With HSE06 on r2SCAN+rVV10 geometries, we obtain for a free-standing (010) film of 6 cation layers cut from polar orthorhombic (Pca21) HfO2 (polar axis c, with 2 × (O replaced by NH) on each face per 26 Å² cell) (remark: not checked against measurements; sensitive to the arrangement of H) a magnitude of the vacuum potential step across the slab of 0.00 eV and an ionisation potential shift relative to the clean slab (measured from the bulk valence band maximum, averaged over the two faces) of -1.97 eV.
With r2SCAN+rVV10, we obtain for a T-phase (P42/nmc) Hf0.5Zr0.5O2 (101) film with 5 layers of metal ions and vacuum on both sides (indices in the a, b, c = 3.6, 3.6, 5.2 Å setting, Hf/Zr alternating plane by plane, after adsorption of 6 H2O per side per 45 Å² cell) (remark: not checked against measurements; some molecules are loosely bound and turn easily; sensitive to the arrangement of H) a magnitude of the vacuum potential step across the slab of 0.07 eV and an ionisation potential shift relative to the clean slab (measured from the bulk valence band maximum, averaged over the two faces) of -1.91 eV.
Calculations on a free-standing (101) film of 5 cation layers cut from tetragonal (P42/nmc) ZrO2 (indexed on a 3.6 × 3.6 × 5.2 Å cell, with 3 NH3 taken up on each face per 45 Å² cell) with r2SCAN+rVV10 (remark: not checked against measurements; it may have no barrier to the lower form; sensitive to the arrangement of H; only metastable) yield a magnitude of the vacuum potential step across the slab of 0.00 eV and an ionisation potential shift relative to the clean slab (measured from the bulk valence band maximum, averaged over the two faces) of -2.03 eV.